{"compound": "Sn3NO4F3", "space_group": "R3", "system": "at 2.5 GPa", "method": "HISS", "theoretical band gap [eV]": 2.79}
{"compound": "monoclinic NiRhCo2La2", "space_group": "C2/m, No. 12", "method": "HSE12s", "remark": "doubtful: it relaxed to a cell whose proportions differ from the given one's by over 8%", "theoretical band gap [eV]": 0.00}